Within rVV10, monoclinic Rb2K2AuBr2Cl (space group P2/m) (remark: doubtful: it includes the strain energy of another functional's geometry) is found to have an energy of mixing from Rb4AuBr2Cl and K4AuBr2Cl in the P2/m structure of 5.057 meV/atom.